Calculated properties

Formula & Space group & Theory & First-neighbor distance r(Ti–Rh) [Å] & First-neighbor distance r(Ta–Rh) [Å] & Distance between nearest tantalum atoms [Å] \\
\hline
TiTa$_{6}$Rh & #38 & DFT (r2SCAN) & 2.74 & 2.79 & 2.80 \\